DFT results

Q: What does rev-vdW-DF2 give for solid Ga(C13H25N2)(Me)2 (C13H25N2 has SMILES CC(=CC(C)=NC(C)(C)C)[N-]C(C)(C)C) (molecular crystal, space group Fdd2, 2 formula units per primitive cell, hypothetical packing copied from the Al analogue)?
A: The mean Ga-N bond length is 2.020 Å, the mean Ga-C bond length is 2.003 Å, the closest approach of carbon and hydrogen atoms in different molecules is 2.75 Å, the minimum intermolecular H–H distance is 2.24 Å and the minimum intermolecular C–C distance is 3.55 Å.